{"formula": "diamond cubic Si", "sg": "Fd-3m", "case": "Pd on Si's site, charge -1, spin 1/2, about C1 symmetry, nucleus: Si with 4 Si at 2.35 to 2.36 Å, 6.0 Å from the atom with the most spin", "xc": "r²SCAN on HSE06 geometries", "remark": "not the lowest state that a search found; the ground state is unsure; the isotropic part lacks core polarization", "²⁹Si isotropic hyperfine coupling constant [MHz]": -35.9, "anisotropic ²⁹Si hyperfine constant b (A∥ = a + 2b) [MHz]": -3.99}